First-principles data

Compound, Space group, Case, Method, Remark, Result, measured
rock-salt HfC(001) surface, Fm-3m, 11.6 Å thick, DFT-r2SCAN, doubtful: it includes the strain energy of another functional's geometry, surface energy 1.88 J/m², "HfC (phase not stated): mean surface energy 1.825 J/m² (1773 K, multiphase equilibrium)"
CsCl-type LiHg, -, "v_Li⁰, 32-site supercell", DFT-r2SCAN, -, mean outward shift of the defect site's first shell of neighbours -0.076 Å; largest shift of a host atom 0.076 Å, -
lacunar spinel GaNb4Se8(001) surface, -, 5.2 Å thick, DFT (LDA), -, density of states within about 0.2 eV of the Fermi level 0.727 states/eV per atom, -
pyrite-type PtP2, Pa-3, "(001) surface, 5.7 Å film", SCAN, doubtful: it includes the strain energy of another functional's geometry, surface energy 1.46 J/m², -